{"compound": "α-quartz SiO2", "space_group": "P3221", "system": "C on Si's site next to a vacancy of O, charge +1, spin 1/2, about C1 symmetry, nucleus: O with 1 C at 1.28 Å and 1 Si at 1.71 Å, 3.62 Å from the atom with the most spin", "method": "hybrid DFT (HSE06)", "remark": "this charge is never the stable one", "principal ¹⁷O hyperfine value (smallest in size) [MHz]": -4.57, "principal ¹⁷O hyperfine value (middle in size) [MHz]": -4.60, "principal ¹⁷O hyperfine value (largest in size) [MHz]": -8.01, "core-polarization part of the isotropic ¹⁷O hyperfine coupling [MHz]": 0.61}